GGA-PBEsol run on LuAsO4 (P21/c) finished: E_f = -2.28 eV atom⁻¹
GGA-PBEsol run on Nb6GaCo (#200) finished: E_f = -0.15 eV atom⁻¹
MACE-MPA-0 (machine-learned potential) run on Rh5Pt4 (#139) finished: E_f = -0.02 eV atom⁻¹
r²SCAN run on Zr4RuRh (#123) finished: E_f = -0.53 eV atom⁻¹
rev-vdW-DF2 run on Ti2GeN (#166) (remark: doubtful: it includes the strain energy of another functional's geometry) finished: E_f = -1.24 eV atom⁻¹
HSE06+D3(BJ) run on TaMo3Se7Te (#156) (remark: doubtful: it includes the strain energy of another functional's geometry) finished: E_f = -0.71 eV atom⁻¹
RPA@PBEsol run on Fe3Pt (#123) (remark: doubtful: it includes the strain energy of another functional's geometry) finished: E_f = -0.16 eV atom⁻¹
PET-MAD-S 1.6 (machine-learned potential) run on In2Ga2SeTe3 (#42) finished: E_f = -0.42 eV atom⁻¹
vdW-DF2 run on In4Ga3P6Sb (#160) finished: E_f = -0.24 eV atom⁻¹
r²SCAN+D3(BJ) run on C8H8BrNS2 (P21) finished: E_f = -0.07 eV atom⁻¹
mBEEF run on HfTi2N (#65) finished: E_f = -1.06 eV atom⁻¹
r²SCAN run on FeIn2 (#70) (remark: not the ground state; doubtful: it includes the strain energy of another functional's geometry) finished: E_f = 0.34 eV atom⁻¹
AM05 run on W2AlInO8 (#8) finished: E_f = -2.22 eV atom⁻¹
r²SCAN+rVV10 run on V4InC2As (#187) (remark: doubtful: it includes the strain energy of another functional's geometry) finished: E_f = -0.56 eV atom⁻¹
HSE run on BeTl2GeTe4 (#42) (remark: doubtful: it includes the strain energy of another functional's geometry) finished: E_f = -0.27 eV atom⁻¹
vdW-DF2 run on NaPdAu3C6N6 (#149) (remark: doubtful: it includes the strain energy of another functional's geometry) finished: E_f = 0.12 eV atom⁻¹
optB88-vdW run on Ca3MgC6 (Pm) (remark: doubtful: it includes the strain energy of another functional's geometry) finished: E_f = -0.24 eV atom⁻¹
HSE run on MoRu3Ge4 (#146) (remark: doubtful: it includes the strain energy of another functional's geometry) finished: E_f = -0.32 eV atom⁻¹
GGA-PBEsol run on TaPd8 (#139) finished: E_f = -0.34 eV atom⁻¹
r²SCAN run on MgY2SiO6 (#148) finished: E_f = -3.48 eV atom⁻¹
SevenNet-0 (machine-learned potential) run on MnCo4Al5 (#123) finished: E_f = -0.57 eV atom⁻¹
rVV10 run on C4H12Br2CuN20 (#104) finished: E_f = -0.01 eV atom⁻¹
revTPSS run on Cu5AgP (P4/mmm) (remark: doubtful: it includes the strain energy of another functional's geometry) finished: E_f = 0.06 eV atom⁻¹
r²SCAN run on Rb2K2CdBi2 (R-3m) finished: E_f = -0.49 eV atom⁻¹